Simulation summary

With r²SCAN, we obtain for Gd3InN (Pm-3m, No. 221) a reflectance (450 nm) of 45 %, a reflectance (550 nm) of 53 %, a reflectance (633 nm) of 49 % and a reflectance (650 nm) of 48 %.

Calculations on Mn3Co4Al (I4/mmm, No. 139) with r²SCAN yield a reflectance (450 nm) of 54 %, a reflectance (550 nm) of 52 %, a reflectance (633 nm) of 43 % and a reflectance (650 nm) of 41 %.

Calculations on V2MnCo3Ga2 (Pn-3m, No. 224) with r²SCAN yield a reflectance (450 nm) of 61 %, a reflectance (550 nm) of 61 %, a reflectance (633 nm) of 53 % and a reflectance (650 nm) of 53 %.

Calculations on Ca2YAl9 (R-3m, No. 166) with r²SCAN yield a reflectance (450 nm) of 66 %, a reflectance (550 nm) of 66 %, a reflectance (633 nm) of 67 % and a reflectance (650 nm) of 67 %.